Computed values

Compound	Space group	Theory	Linear dichroism at the S 1s absorption edge [Mb]	BSE depth of the lowest-energy S K-edge XAS peak below the CBM [eV]
NaSbS₂	No. 15	BSE on r2SCAN	0.15	0.0
As₂Se₂S	No. 12	BSE on r2SCAN	0.14	-0.6